Within r2SCAN+rVV10, a C atom (in C3H6O; bonded to O and 2 C, and to O of the surface) of reacted acetone (inserted into a surface Si-O bond) on amorphous SiO2 with a surface OH density of 4.1 nm⁻² (coverage 0.69 per nm²) (remark: one small patch, and a learned potential made the glass; the surface is metastable, as it has a lower form; other products may be lower) is found to have a bond length C-O of 1.44 Å, a shortest bond length C-C of 1.51 Å, a longest bond length C-C of 1.52 Å, a bond length C-O (to the surface) of 1.42 Å and a height above the adsorbate-free surface's top heavy atom of -0.9 Å.